Calculated properties

the reaction ZrBr4* + Si* → ZrBr3* + SiBr* on Si-terminated ZrSi2(021) (axes c < a < b) | RPBE//rev-vdW-DF2 (remark: this method puts whole depositions too far uphill) | ΔE of reaction with adsorbates at infinite separation -0.54 eV
scission of surface-bound Ti(CH2)(CH3) into surface-bound Ti(CH3) and CH2 on the Si/Ti termination of Ti5Si3(0001) | RPBE//rev-vdW-DF2 (remark: this method puts whole depositions too far uphill; the program warned about an electronic state) | ΔE of reaction with adsorbates at infinite separation -0.18 eV
reaction Si3H8* → SiH3SiH2SiH2* + H* on Si-terminated PtSi(011) (axes b < a < c) precovered with 3.8 CH3 per nm², A = 1.58 nm² | optB88-vdW//rev-vdW-DF2 (remark: not checked against measurements) | ΔE of reaction with adsorbates at infinite separation -1.27 eV
the reaction CHC(C)NH* → CHC(C)N* + H* on Co/Si-terminated CoSi2(110) | r2SCAN+rVV10//rev-vdW-DF2 (remark: not checked against measurements) | ΔE of reaction with adsorbates at infinite separation 0.00 eV
elementary step *CH3CCHC → *CH2CCHC + *H over Sc/Si-terminated ScSi(010) (lattice parameters ordered c < a < b) | r2SCAN+rVV10//rev-vdW-DF2 (remark: not checked against measurements) | ΔE of reaction with adsorbates at infinite separation 0.50 eV
SiH2I2(ads) → SiHI2(ads) + H(ads) on acac-precovered (2.6 nm⁻²) Co/Si-terminated CoSi(100), 1.56 nm² cell, acac: acetylacetonate | rev-vdW-DF2 (remark: not checked against measurements; it may split as it lands) | ΔE of reaction with adsorbates at infinite separation -0.16 eV
a-Si3N4 (NH2 areal density = 4.3 nm⁻², NH areal density = 4.3 nm⁻²), etch step (*N)SiF3 + HF(g) + H2O(g) → *NH + H2O(g) + SiF4(g) (HF breaking the last Si-N back bond, with H2O as the proton's relay; once the site has reacted with 2 HF), at the silicon atom originally bound to fluorine at 1.57, 1.58 and 1.59 Å and to nitrogen at 1.68 Å, with the 1.68 Å bond being cleaved, 1.16 nm² slab model | RPBE//r2SCAN+rVV10 (remark: not checked against measurements; its edge-sharing tetrahedra may be unusually reactive; one patch of a glass that a learned potential made; one site of one small amorphous model; the reference surface relaxed to a lower form; the surface is metastable, as it has a lower form) | net energy change from isolated reactants to isolated products -1.40 eV
reaction SiH4* → SiH3* + H* on Ni-terminated δ-Ni2Si(100) (axes b < a < c) precovered with 2.9 PF3 per nm², A = 1.05 nm² | optB88-vdW//rev-vdW-DF2 (remark: not checked against measurements; the layer rearranges into a higher form than its reference, and a lower one may exist) | ΔE of reaction with adsorbates at infinite separation -0.16 eV
Al2O3(1-102) (α phase, clean surface), etch step *Al + *OH + HF(g) → *Al-F + H2O(g) (HF turning OH into H2O; once the site has reacted with 1 HF), in-plane cell area of 1.22 nm² | RPBE//r2SCAN+rVV10 (remark: not checked against measurements; other bonds change too) | energy of reaction for the most favourable site examined, with reactants and products at infinite separation -0.06 eV
otherwise H-covered diamond(001)-2×1, reaction SiH2(g) → SiH2* (addition to dangling bonds; one Si atom bonds to the bare site) at a bare C atom, a neighbouring C bears H, 1.01 nm² cell | ωB97M-V//r2SCAN+rVV10 with a CCSD(T) cluster correction (remark: not checked against measurements; a structure isn't fully relaxed) | overall reaction energy, from the separated reactants to the product -2.95 eV
5-fold site on the ScF3(100) surface, ligand transfer F* + Sn(acac)2 → acac* + SnF(acac), which hands acac to a top Sc atom (originally bonded to 5 F), cell area 1.62 nm² | r2SCAN+rVV10 (remark: not checked against measurements) | ΔE from separated reactants to adsorbed products, prior to desorption -1.89 eV | E_rxn for the most stable form of the surface found, isolated reactants to isolated products -1.11 eV
amorphous As2Se3, reaction As-As + HF → As-F + H-As of one molecule with one As-As bond, at one 2.51 Å bond picked as typical, with the attacked As bonded to 2 Se and 1 As, and the leaving As to 2 Se and 1 As at angles of 94° and 101° to the bond | rev-vdW-DF2 on r2SCAN+rVV10 geometries (remark: the same calculation in r2SCAN+rVV10 missed its lab check on reaction energies; a learned potential made the glass) | ΔEr with respect to the isolated gas molecule and the empty glass host (exothermic if < 0) 0.73 eV
otherwise clean Ge(001)-2×1 at ε∥ = −1.5%, reaction SiH2Cl* → SiH2* + Cl* (decomposition of an adsorbed fragment; the group's Cl moves to a surface Ge atom that is three or more bonds from its site, and its Si atom bonds to a surface Ge atom that is two bonds from its site) at the two atoms of one dimer (Ge-SiH2Cl and Ge-Cl), surface supercell of 2.48 nm² | HSE06-D3(BJ)//r2SCAN+rVV10 (remark: not checked against measurements; a state with two lone dangling bonds may have a lower, spin-polarized form; the reference surface relaxed to a lower form) | ΔE_rxn 0.49 eV
reaction Ni(CH2CHCH2)* → Ni* + CH2CHCH2* on Si-terminated NiSi2(111) precovered with 15.6 Ni per nm², A = 1.15 nm² | RPBE//rev-vdW-DF2 (remark: this method puts whole depositions too far uphill) | ΔE of reaction with adsorbates at infinite separation 0.74 eV
the reaction HI* + F* → HF* + I* on Ru(0001) precovered with 11.8 F per nm², 1.02 nm² cell | RPBE//rev-vdW-DF2 (remark: not checked against measurements; an adsorbed state may be short-lived) | ΔE of reaction with adsorbates at infinite separation -1.98 eV
the reaction Hf(CH3NCH2)* → Hf* + CH3NCH2* on Si-terminated HfSi(210) (axes b < c < a) | RPBE//rev-vdW-DF2 (remark: this method puts whole depositions too far uphill) | ΔE of reaction with adsorbates at infinite separation 1.51 eV
hydrogenated a-Si containing 10 atomic percent hydrogen (represented by H12Si108), reaction Si-H + H2S → Si-SH + H2 of one molecule with one Si-H bond, one bond chosen as typical (1.49 Å), attacked Si coordinated by 2 H and 2 Si, leaving H by 1 Si | r2SCAN on r2SCAN+rVV10 geometries (remark: the same calculation in r2SCAN+rVV10 missed its lab check on reaction energies; a learned potential made the glass; some cells of the glass have a lower form) | reaction energy E_rxn (w.r.t. the isolated molecule and bare glass, by-product outgassed, negative if downhill) -0.28 eV
dissociation of adsorbed N2H4 into 2 adsorbed NH2 on Ir(211) with 1.8 preadsorbed CH2CHCH2 per nm², A = 1.09 nm² | r2SCAN+rVV10//rev-vdW-DF2 (remark: not checked against measurements) | ΔE of reaction with adsorbates at infinite separation -2.58 eV
reaction Pt(CH3)3(Cp)* + H* → Pt(CH3)3* + CpH* on Pt(111) | optB88-vdW//rev-vdW-DF2 (remark: this method puts whole depositions too far uphill) | ΔE of reaction with adsorbates at infinite separation -2.32 eV
elementary reaction Ta(CH3O)2(NH2)* + H* → Ta(CH3O)(NH2)* + CH3OH* on ε-TaN(10-11) with N termination | rev-vdW-DF2 (remark: this method puts whole depositions too far uphill) | ΔE of reaction with adsorbates at infinite separation 1.43 eV
reaction CH3CCHCCH2* → CH2CCH* + CH3C* on Al/Cu-terminated θ-CuAl2(101) | RPBE//rev-vdW-DF2 (remark: not checked against measurements) | ΔE of reaction with adsorbates at infinite separation 0.74 eV
the reaction Al(CH3)3Cl* + Rh(CO)2* → Al(CH3)2Cl* + Rh(CH3)(CO)2* on Rh(100) | rev-vdW-DF2 (remark: this method puts whole depositions too far uphill) | ΔE of reaction with adsorbates at infinite separation -1.23 eV
LaF3(0001) facet, ligand transfer F* + AlCl(CH3)2 → Cl* + AlF(CH3)2, which hands Cl to a top La atom (originally bonded to 9 F; already with 1 Cl in place of as many F), cell area 1.33 nm² | ωB97M-V//r2SCAN+rVV10 (remark: not checked against measurements; other bonds change too; the ligand ends on another atom) | energy of reaction between the separated reactants and the separated products -0.41 eV
the reaction Al(CH3CH(CH2)CH3)3Cl* → Al(CH3CH(CH2)CH3)2Cl* + CH3CH(CH2)CH3* on Al-terminated NiAl(100) | RPBE//rev-vdW-DF2 (remark: this method puts whole depositions too far uphill) | ΔE of reaction with adsorbates at infinite separation -1.02 eV